## ordered Ba0.5Ca0.5H2 (P4/nmm)
r²SCAN results
calculated bandgap: 2.0 eV

## ThPbI6 (P-31c), H(i) defect
r²SCAN+rVV10, against HSE06's band edges results
donor ionization energy: 2.24 eV
acceptor transition level relative to the valence band maximum: 1.62 eV
deepest defect transition level, from the nearer of the VBM and CBM: 1.62 eV
formation energy of H_i⁺ at the VBM relative to H2 gas: 0.38 eV